Computed values

r²SCAN gives tungsten aluminum boride MAB phase a mass density of 10.65 g cm⁻³, a signed distance to the hull of all other phases (positive above) of -19 meV per atom, a cohesive energy per atom of 6.24 eV per atom and a density of states at the Fermi level of 0.19 per eV per atom.

r²SCAN predicts that CaLaAgF₆ in P6̄ has a mass density of 5.40 g cm⁻³ and a cohesive energy per atom of 5.23 eV per atom.

r²SCAN gives Cu2AlBSe4 in I-4 a κ_L along a at room temperature (BTE, r2SCAN) of 4.85 W/m-K, a lattice contribution to the thermal conductivity along b at room temperature (Boltzmann transport, r2SCAN meta-GGA) of 4.85 W/m-K, a c-axis κ_lat at room temperature from first-principles Boltzmann transport (r²SCAN) of 5.37 W/m-K, a Λ_50 at room temperature (phonon BTE, r2SCAN) of 113.4 nm, an isotopically pure average lattice thermal conductivity at room temperature (r2SCAN, BTE) of 5.11 W/m-K and a four-phonon contribution to the total scattering rate of heat-carrying phonons at room temperature (BTE, r2SCAN) of 9.0 %.

r²SCAN predicts that Y6Co2In in Immm has a mass density of 5.47 g cm⁻³, a signed distance to the hull of all other phases (positive above) of 13 meV per atom, a cohesive energy per atom of 4.29 eV per atom and a density of states at the Fermi level of 0.67 per eV per atom.

r²SCAN predicts that Nb₃Te₂ in I4/mmm has a net transport spin polarization along the majority-spin direction of 0.00 %, a minimum plasma energy ħω_p over all directions of 1.22 eV, an ω_p (maximum over directions) of 4.90 eV, a ρ × λ of 18.1 10⁻¹⁶ Ω m², a product of bulk resistivity and mean free path along the most favourable axis of 12.7 10⁻¹⁶ Ω m² and a ρλ along the worst axis of 127.9 10⁻¹⁶ Ω m².

r²SCAN predicts that Ag₃AuS₂ in R3̄m has a theoretical electronic band gap of 1.96 eV.

r2SCAN+rVV10 predicts that Nb₃Te₄S₂ in C2/m has a direction-averaged CLTE at room temperature (full QHA with r2SCAN) of 20.6 ppm/K, an absolute ratio of negative- to positive-Grüneisen mode contributions to thermal expansion at room temperature, calculated with r²SCAN of 0.00 % and an E·⟨α_L⟩² (⟨α_L⟩ from vdW-corrected r2SCAN at room temperature) of 17.3 J/(m³ K²).

r²SCAN predicts that hexagonal dysprosium indate has a κ_L along the highest-κ direction at room temperature (r2SCAN, BTE) of 13.46 W/m-K.